First-principles data

O vacancy with 2 La substituting for 2 neighboring Hf near the a-HfO2/a-In2O3 interface, at a depth of 1.0 Å in amorphous HfO2 from interface 1; HSE06 (remark: one site in one model; this method missed its lab check); trap energy ET − EV for the +2/0 transition, with respect to the a-In2O3 valence band 1.35 eV